Calculated properties

Crystal & Case & Functional & Remark & Core-level Hf 4f7/2 binding-energy shift (relative to the substrate's own line) [eV] \\
\hline
bare amorphous HfO2 & surface Hf atom (bonded to 5 O, and to F of the adsorbate; 1.7 Å below the adsorbate-free surface's top heavy atom) beside reacted HF (split into F (on Hf) and H (on O)), coverage 0.84 per nm² & PBEsol ΔSCF on r²SCAN+rVV10 geometries & its lab check passed, but had no case like this; one small patch, and a learned potential made the glass; other products may be lower; less sure for a transition metal in a compound & 0.31 \\